Calculated properties

amorphous InGaZnO4 of low density (4.75 g/cm³), Zn atom (bonded to 3 O and 1 H; to 4 O without the defect; 1.88 Å from the defect) at an O vacancy holding two H (charge 0; as two H on metals; the missing O was bonded to 2 In, 1 Ga and 1 Zn; nearest metals In at 2.0 Å, Ga at 2.3 Å, In at 2.5 Å, Zn at 2.5 Å and Zn at 3.4 Å) by LAK on r²SCAN geometries (remark: such values missed their lab check; a learned potential made the glass) -> C_Q (e²qQ/h) of ⁶⁷Zn 31.3 MHz